Computed values

Within r²SCAN ΔSCF on r²SCAN+rVV10 geometries, a surface Hf atom (bonded to 4 F and 4 O; 2.2 Å below the adsorbate-free surface's top heavy atom) beside intact adsorbed ZnEt2 on monoclinic HfO2(-111) fluorinated to 18.3 F atoms/nm² (surface concentration Γ = 0.76 nm⁻²) (remark: its lab check passed, but had no case like this; the surface is metastable, as it has a lower form; a bond of the surface opens; less sure, as electrons probably drifted into a level that the hole pulls down; less sure for a transition metal in a compound) is found to have a Hf 4f7/2 BE shift from the substrate signal of 0.97 eV and a relaxation contribution to the Hf 4f7/2 chemical shift with respect to the substrate peak of 0.30 eV. Within rev-vdW-DF2, the band of the skeletal bend at C bonded to three C and Ru (mixed with the C-C stretch of CH3 bonded to C; the highest in wavenumber of 4 such; one mode per cell) at the reacting site after the step O-H* + Ru(EtCp)(dmpd) → O-Ru(dmpd)* + EtCpH (dmpd = 2,4-dimethylpentadienyl) on low-cristobalite SiO2(101) (single-silanol coverage: 4.9 nm⁻²) (supercell cross-section 1.6 nm²) (remark: such values missed their lab check in r2SCAN+rVV10; the product may have lower forms) is found to have a ν̃_harm of 849 cm-1.